DFT results

When MoLa$_{6}$O$_{12}$ [R$\bar{3}$] is calculated with r²SCAN+D3(BJ), the energy of formation is -3.5 eV per atom. When NbTi [Pm$\bar{3}$m] is calculated with MACE-MPA-0 (machine-learned potential), the energy of formation is 0.1 eV per atom. When OsW$_{3}$S$_{4}$ [P$\bar{1}$] is calculated with r2SCAN, the energy of formation is -0.2 eV per atom. We ran optB88-vdW on Bi$_{3}$Sr$_{2}$Ba$_{2}$LiO$_{12}$ [Fmmm] (remark: doubtful: it includes the strain energy of another functional's geometry) and found that its energy of formation is -2.0 eV per atom. When AgPdO$_{2}$ [P2/m] is calculated with MACE-MPA-0 (machine-learned potential), the energy of formation is -0.4 eV per atom. When Zn$_{2}$Cd$_{3}$MgSe$_{6}$ [Cm] is calculated with HSE06, the energy of formation is -0.9 eV per atom. We ran HSE06 on HgCd$_{2}$Mg$_{2}$S$_{5}$ [Cm] and found that its energy of formation is -1.0 eV per atom. When In$_{4}$ScY$_{2}$La [R$\bar{3}$m] is calculated with r2SCAN, the energy of formation is -0.6 eV per atom. When Ba2ZnO3 [C2/c] is calculated with PBEsol, the energy of formation is -2.3 eV per atom. When ZnSc$_{6}$Sb$_{2}$ [P$\bar{6}$2m] is calculated with r2SCAN, the energy of formation is -0.7 eV per atom. When Ag$_{5}$In$_{3}$ [Amm2] is calculated with vdW-DF2 (remark: doubtful: it includes the strain energy of another functional's geometry), the energy of formation is 0.2 eV per atom. When CoRuLaB$_{2}$ [I$\bar{4}$m2] is calculated with r2SCAN, the energy of formation is -0.5 eV per atom. When Cd4HgS2Se3 [R3m] is calculated with PBEsol, the energy of formation is -0.5 eV per atom. We ran PET-OMAD-S (machine-learned potential) on YScIn2N4 [I-4m2] and found that its energy of formation is -0.9 eV per atom. We ran LDA on KTlLiRhF6 [F-43m] and found that its energy of formation is -2.4 eV per atom. We ran PBEsol on TiHf$_{5}$Te$_{6}$ [P$\bar{6}$2m] and found that its energy of formation is -0.7 eV per atom.